Crystal; Symmetry; Theory; CIE 1976 lightness; Colour parameter a*; CIE b*; CIELAB chroma C*
AlRuTi6; #12; r²SCAN; 80; 1; -1; 1
Zn2Pd6Si; #189; r²SCAN; 82; 0.00; 9; 9
La4Sr2Sb3O2; #139; r²SCAN+rVV10; 59; -3; -12; 12
Zn2PtCo; #123; r²SCAN; 83; -1; 4; 4
Tb3SiBr3; I4132; r²SCAN+rVV10; 56; 0.00; 9; 9
L12 Tl3Tm; -; r²SCAN; 89; 1; 6; 6
Rh3In2Sn; P-3m1; r²SCAN; 74; 0.00; 4; 4
Cu2Ni5Ta; #139; r²SCAN; 83; 2; 2; 2
ZnCo2Zr8; #12; r²SCAN; 79; 1; 0.00; 1
Rh3Zn2In2; C2/m; r²SCAN; 77; 1; 7; 7
Sr2Mg5Ga3; P-4m2; r²SCAN; 84; -3; -2; 3
In6IrRh5; #10; r²SCAN; 75; 0.00; 3; 3
C14 Laves phase Mg2Eu; -; r²SCAN; 83; 5; 6; 8
AlAuNiZr; #187; r²SCAN; 75; -3; -2; 4
Zn2AgPd9; #123; r²SCAN; 84; 1; 1; 2
InAuMgCa; #36; r²SCAN; 80; -2; -4; 5
SnFeSr2O6; #225; r²SCAN+U; 34; -3; -13; 14
Pt2HfSn; Cmcm; r²SCAN; 77; -1; 2; 3
Cu2PtSr; #160; r²SCAN; 74; -1; 1; 2
Pd4Ti3P4; #6; r²SCAN; 77; 0.00; 3; 3
SrLa2In9; P4/mmm; r²SCAN; 90; -2; 4; 4
Pt4La3Si2; #12; r²SCAN; 74; 6; 10; 12
Ca2MgPt3Si4; P-4m2; r²SCAN; 79; 1; 16; 16
Co9TbSi4; #140; r²SCAN; 78; 2; 3; 4
TaPt5; Cmmm; r²SCAN; 81; 5; -2; 5
SnBaSb; #129; r²SCAN+rVV10; 65; 5; 5; 7
GaIr4Ti5; #123; r²SCAN; 74; 0.00; -4; 4
Mg3TiPd2; Fd-3m; r²SCAN; 83; -3; -2; 4
SnY4SeS2; #10; r²SCAN; 65; 1; -1; 1
Au3CuCa4; #25; r²SCAN; 77; -1; 5; 5
Zn2CuSc; #63; r²SCAN; 82; -1; 0.00; 1
ZrLa2CaAs4; #10; r²SCAN+rVV10; 67; 3; 2; 4